Be on Al's site next to interstitial H in wurtzite AlN [P63mc] (charge 0, C3v symmetry, atom: the defect's H, with 1 N as neighbours) was studied in DFT (r2SCAN), where its d(H···N) to the closest acceptor that N–H points towards equals 2.45 Å, its donor–acceptor distance d(N···N) for the closest acceptor faced by N–H equals 3.25 Å and its angle at H between the donor N and the nearest acceptor (N) that the N-H group faces equals 136 degrees.